| compound | case | functional | remark | result |
|---|---|---|---|---|
| As on Ga's site with added H near the interface of Al2O3 on cation-terminated In0.5Ga0.5As(001) | 9.3 Å into the In0.5Ga0.5As from interface 2, the lower cation-terminated (001) face of In0.5Ga0.5As against Al2O3 | HSE06 | one site in one model; not checked against measurements | hydrogen binding energy (positive when bound, relative to the free atom) for a charge-conserving reaction at q = 0 1.84 eV |
| Si on Ga's site with added H near the interface of Al2O3 on GaN(0001) | d = 0.9 Å into GaN, interface 1: Ga-polar GaN(0001)/Al2O3 | HSE06 | one site in one model; not checked against measurements | BE w.r.t. free H atom (positive = bound, EF at GaN CB edge) 1.80 eV |